Computed values

r2SCAN gives SnSiS4 (I-4) a crystallographic density Dx of 2.98 g cm⁻³, an E_hull (compound itself excluded from the hull) of 33 meV per atom and a cohesive energy of 3.88 eV per atom.